{"compound": "4H-SiC", "space_group": "P63mc", "system": "Zn on Si's site, 4H polytype, charge -1, spin 1/2, on the hexagonal site of Si, about Cs symmetry, nucleus: C with 3 Si at 1.82 to 1.83 Å and 1 Zn at 2.00 Å, 3.35 Å from the atom with the most spin, mean of 2 alike", "method": "HSE06 hybrid DFT", "¹³C hyperfine A-tensor eigenvalue closest to zero [MHz]": 0.09, "principal ¹³C hyperfine coupling constant of intermediate magnitude [MHz]": 0.57, "A(¹³C) principal value (largest in magnitude) [MHz]": 21.7, "core-polarization contribution to the ¹³C isotropic hyperfine coupling constant [MHz]": -8.05}